Simulation summary

Crystal & Space group & System & Theory & Result \\
\hline
AgP$_{2}$SbSe$_{6}$ & C2 & - & PBE+D3(BJ) & volume per atom 25.0 Å^3/atom \\
2H-WSe$_{2}$ & - & -2.4% uniaxial strain along [0001] & GFN1-xTB (tight binding) & lowest optical-branch frequency at the BZ center (negative for an imaginary mode) 28.15 1/cm \\